AM05 predicts that Y8P4TeSe3 (Imm2) (at 1 GPa) has an electronic density of states near the Fermi level (within about 0.4 eV) of 0.361 states/eV per atom.
MACE-MPA-0 (machine-learned potential) predicts that Hf₂CrSi₆ (C222) has a G_Hill of 93.95 GPa, an aggregate Young's modulus Y (VRH) of 236.4 GPa, a Poisson's ratio from the Hill-averaged bulk and shear moduli of 0.258, a polycrystalline longitudinal elastic wave velocity v_l of 6.353 km s⁻¹, a S-wave velocity of the polycrystalline material of 3.629 km s⁻¹ and a θ_D from the mean sound velocity of 487.5 K.